{"formula": "BaGeSi", "sg": "Pmmm", "xc": "r2SCAN meta-GGA", "electrons per atom (filled shells, Si 3p)": 3.1, "band centre from the Fermi level (filled shells, Si 3p) [eV]": -3.37}